DFT results

## Ta-Co compound TaCo2 (space group Fd-3m, No. 227)
PBEsol results
E_form: -0.26 eV/atom